1. 4H-silicon carbide, (P(C) + Mg(Si)) complex, 4H polytype, charge 0, spin 1/2, on the quasi-cubic site of C and the quasi-cubic site of Si, about Cs symmetry, nucleus: C with 3 Si at 1.85 to 1.88 Å and 1 Mg at 2.13 Å, with the most spin: r2SCAN on HSE06 geometries (remark: in a test radical the isotropic part was over 25% off the all-electron value) A_iso(¹³C) 81.6 MHz, b(¹³C) (where A∥ = a + 2b) 49.6 MHz